Computed values

| crystal | symmetry | functional | mass per unit volume [g/cc] | energy relative to competing phases [meV/atom] | E_coh [eV per atom] | electronic DOS g(EF) [per eV per atom] |
|---|---|---|---|---|---|---|
| triclinic nickel osmium tantalum telluride (Ni5Os3Ta4Te8) | P1 | r²SCAN+rVV10 | 10.61 | 64 | 5.49 | 0.45 |